First-principles data

Calculations on a surface Ga atom (bonded to 3 N, and to N of the adsorbate; level with the adsorbate-free surface's top heavy atom; one of 2 alike) beside the adsorbed product of the step N2H4 → NHNH2* + H* (N2H4 dissociates at a bond to H) on clean GaN(10-10) (adsorbate coverage of 1.01 per nm²) with HSE06 ΔSCF on r2SCAN+rVV10 geometries (remark: its lab check passed, but had no case like this; its calibration, in a metal, may not carry over; the product may have lower forms) yield a binding energy Eb of the gallium 2p3/2 level with respect to the vacuum level of the surface without adsorbates (calibrated to one measured line) of 1121.78 eV.

With r2SCAN ΔSCF on r2SCAN+rVV10 geometries, we obtain for an Al atom (in AlCl2; bonded to 2 Cl, and to 2 N of the surface) of the adsorbed product of the step N-H* + AlCl3 → N-AlCl2* + HCl on α-cristobalite SiO2(101) with 4.9 NH2 per nm² (coverage 0.61 per nm²) (remark: not checked against measurements; one of several forms of this termination; the surface is metastable, as it has a lower form; the product may have lower forms) an Al 2p3/2 XPS peak shift in binding energy, referenced to Al with 3 bonded Cl neighbours in AlCl3 vapour of -3.67 eV, an Al 2p3/2 BE shift, initial-state part (reference: Al bonded to 3 Cl in gas-phase AlCl3) of -2.82 eV and an Al 2p3/2 BE shift due to final-state effects, referenced to Al with 3 bonded Cl neighbors in AlCl3 vapor of -0.85 eV.

With rev-vdW-DF2, we obtain for the reaction cyclo[CH2CH2CH2CHCH2CH2CHCH]* → cod* + H* on Ir(100) (cod: 1,5-cyclooctadiene) a r(C···H) of the scissile bond in the transition structure of 1.45 Å, a ν_imag of the transition state (magnitude, slab frozen) of 704 cm^-1, a net charge on the adsorbate at the saddle point (Bader partitioning) of -0.04 e and a change in forward activation energy on including zero-point energy of -0.10 eV.

Calculations on a S–Ca defect pair (S_O–Ca_Hf) in monoclinic hafnium oxide (charge -1, spin 1/2, on the O site with 3 Hf at a mean 2.08 Å, about C1 symmetry, nucleus: O with 3 Hf at 2.09 to 2.20 Å and 1 Ca at 2.35 Å, 2.94 Å from the atom with the most spin) with r2SCAN on HSE06 geometries (remark: this charge is never the stable one; in a test radical the isotropic part was over 25% off the all-electron value) yield an isotropic part of the ¹⁷O hyperfine tensor of -15.4 MHz and an A_dip(¹⁷O) (A∥ = A_iso + 2A_dip) of -6.12 MHz.

With r2SCAN, we obtain for an O atom (neighbours Zn at 1.94 Å (which has 4 O), In at 2.13 Å (4 O), In at 2.13 Å (5 O); 3.48 Å from the defect) at an O vacancy holding one H (charge 0; as H on metal; the missing O was bonded to 2 In and 1 Zn; nearest metals In at 1.9 Å, Zn at 2.0 Å, In at 2.5 Å, Ga at 3.3 Å and In at 3.5 Å) in amorphous phase of In-Ga-Zn-O with 3:1:1 cation stoichiometry (remark: a learned potential made the glass; it may ionize in a larger cell; this form is never the stable one in HSE06) a s-orbital spin population in the atom's PAW sphere of 0.003 electrons and an α minus β p-electron population in the atom's PAW sphere of 0.035 electrons.

Calculations on the gas-phase dissociation Si(OMe)3(dmp) → Si(OMe)2(dmp) + OCH3 (dmp: 3-dimethylaminopropyl) with ωB97M-V//ωB97X-D3(BJ) (remark: not checked against measurements) yield an energy required to break the bond at T = 0 K of 5.15 eV.

Calculations on a Li–Ga defect pair (Li_Mg–Ga_Mg) in rock-salt magnesium oxide (charge -1, spin 1/2, about C2v symmetry, nucleus: Li with 6 O at 2.10 to 2.21 Å, part of the defect, 2.9 Å from the atom with the most spin) with PBEsol on HSE06 geometries (remark: this charge is never the stable one) yield an a_iso(⁷Li) of 1.60 MHz, a lithium-7 axial hyperfine parameter (A∥ − a_iso)/2 of 0.46 MHz, a ⁷Li quadrupole coupling constant (QCC) of -0.04 MHz and a net unpaired spin inside the atomic Voronoi polyhedron of 0.001 electrons.

With HSE06, we obtain for Cr_i diffusion in rutile germanium dioxide (path: the lowest for long-range travel along one line, charge +3) (remark: a rival form or path lies close; the supercell may bias an open shell's anisotropy; not checked against measurements) a dE_m/dε for in-plane biaxial strain, (001) plane (ε > 0 in tension) of 134 meV/%, a min. dE_m/dε over orientations (uniaxial stress ∥ [100], tensile ε > 0) of -95 meV/% and an upper limit over orientations of the slope of hopping barrier versus tensile strain, uniaxial loading along [100] of 169 meV/%.